Computed values

crystal & symmetry & case & functional & remark & result \\
\hline
Pb2HfNbO6 & Fm-3m & - & SevenNet-l3i5 (machine-learned potential) & without LO-TO splitting & highest zone-center phonon frequency 739 cm-1 \\
Ca$_2$ZrSnS$_6$ & P2$_1$/c, #14 & (001) in-plane biaxial strain of +1.6% & PET-OMat-S (machine-learned potential) & - & volume 23.1 Å³/atom \\
BaAgSbO4 & P-42c & - & DFT-r2SCAN & - & mean electron effective mass 0.49 m_e \\
Hf$_4$Si$_2$CN & P-3m1, #164 & - & MS1 & - & formation energy -0.92 eV/atom \\
In$_5$GaP$_4$Sb$_2$ & Pmm2, #25 & (010) in-plane biaxial strain of +0.8% & MACE-MPA-0 (machine-learned potential) & - & energy relative to the unstrained cell 1.088 meV/atom; mean in-plane stress, positive in tension 0.763 GPa \\
CaAuZn$_3$ & I4mm, #107 & - & DFT-PBEsol & - & lattice constant a 4.050 Å; lattice constant c 11.44 Å; density 7.669 g/cm³; mean distance to the nearest neighbour 2.648 Å \\
CsScS$_2$ & P6$_3$/mmc, #194 & - & DFT-HSE06 & - & volume 25.8 Å³/atom \\
In$_2$Ga$_2$ZnCuO$_8$ & Pm, #6 & +2% strain applied along the [010] axis & DFT-r2SCAN & - & longest distance from O to its first shell of neighbours 2.226 Å; mean transverse strain -0.802 % \\
wolframite-type indium vanadate & - & (001) in-plane biaxial strain of +2.4% & DFT-r2SCAN & - & hole mass (harmonic mean over directions) 1.362 m_e; energy relative to the unstrained cell 10.07 meV/atom; mean in-plane stress, positive in tension 6.163 GPa \\
CsBiH & C2/m, #12 & - & DFT-r2SCAN & - & shear modulus (Hill average) 4.64 GPa; Young's modulus (Hill average) 11.80 GPa; Poisson's ratio (Hill average) 0.272; longitudinal speed of sound in a polycrystal 1.709 km/s; transverse speed of sound in a polycrystal 0.957 km/s \\
Pb2As2S3Po2 & P-3m1 & - & DFT (LDA) & - & bulk modulus 49 GPa \\
NaMg2AlSeS3 & Cm & -1% biaxial strain in the (010) plane & GLLB-SC & - & mean electron effective mass 0.31 m_e \\
Ni$_5$Cu$_4$Sn$_2$Sb & P3m1, #156 & - & MACE-MPA-0 (machine-learned potential) & - & formation energy 0.01 eV/atom \\
MoAu$_3$ & R-3m, #166 & - & DFT-PBEsol & doubtful & density of states within about 0.2 eV of the Fermi level 0.671 states/eV per atom \\
C10H10Au2Cl2N2O2 & P-1 & - & HSE06+D3 & doubtful & mean electron effective mass 3.27 m_e \\
mitrofanovite Pt$_3$Te$_4$ & - & - & DFT (LDA) & doubtful: it includes the strain energy of another functional's geometry & formation energy -0.27 eV/atom \\